DFT results

We ran WC on nickel disilicide [Fm-3m] and found that its electronic DOS in a window of about ±0.2 eV centered on the Fermi energy is 0.304 states/eV per atom and its mean carrier speed at the Fermi energy is 6.815 10⁵ m/s.

When TiCoSi [P-62m] is calculated with DFT-PBE, the electronic DOS in a window of about ±0.2 eV centered on the Fermi energy is 0.723 states/eV per atom.